DFT results

formula & space group & case & theory & remark & result \\
\hline
monoclinic HfO$_{2}$ & - & Mg atom occupying a Hf lattice site neighboring a Ti atom occupying a Hf lattice site (Mg$_{Hf}$–Ti$_{Hf}$), charge -2, atom: Ti with 7 O at 1.80 to 2.37 Å, part of the defect & PBEsol ΔSCF on r²SCAN geometries & such values missed their lab check, which had only other elements & Ti 2p core-level binding energy shift relative to substitutional Ti on the Hf site in charge state 0 -0.58 eV \\
a-HfO$_{2}$/a-SiO$_{2}$ MIM structure (TiN(001) electrodes, added O dose of 1.7 × 10¹⁴ atoms/cm²) & - & Ti atom (bonded to 5 N at 2.07 to 2.12 Å and 1 O at 2.08 Å; bonded to the added O; 2.2 Å into the electrode from the electrode's outer plane against the amorphous HfO2) at O on N's site (in the electrode's outer plane against the amorphous HfO2) in a stack & PBEsol ΔSCF on r²SCAN geometries & atoms' shifts narrowly missed their lab check; one small model of the interface; the stack has a lower, rebuilt form & Ti 2p core-level shift relative to the same atom in the defect-free structure 0.10 eV; Ti 2p core-level shift in the initial-state approximation, with respect to the same atom in the absence of the defect 0.15 eV; Ti 2p chemical shift due to final-state effects, relative to the same atom in the defect-free system -0.05 eV \\
4H-SiC & P63mc & Ti on Si's site next to interstitial C, 4H polytype, charge 0, on the Si site with 4 C at 1.88 to 1.89 Å and the C site with 4 Si at 1.89 Å, atom: Ti with 6 C at 2.01 to 2.80 Å, part of the defect & PBEsol ΔSCF on r²SCAN geometries & such values missed their lab check, which had only other elements & Ti 2p core-level binding energy shift relative to substitutional Ti on the Si site in charge state 0 -0.84 eV \\
Ti$_{3}$AlC(001)/m-HfO$_{2}$(001)/Ti$_{3}$AlC(001) stack & - & Ti atom (bonded to 1 C at 2.23 Å, 1 N at 2.23 Å, 3 Al at 2.68 to 2.94 Å and 1 Hf at 3.20 Å; bonded to the added N; in the electrode's outer plane) at N on O's site (1.7 Å into the monoclinic HfO2(001) from the electrode's outer plane) in a stack & r²SCAN ΔSCF & atoms' shifts narrowly missed their lab check; one small model of the interface; atoms move off their sites; the stack's own moments are left out & Ti 2p core-level shift relative to the same atom in the defect-free structure -0.10 eV \\